First-principles data

At the TM level, a neutral Se vacancy (site 1 of 6) in TaSn$_3$S$_2$Se$_6$ in P3m1, #156 (supercell size: 48 atoms, reference: pure elements) (remark: doubtful: it includes the strain energy of another functional's geometry) shows a ΔE$_f$ of 1.92 eV.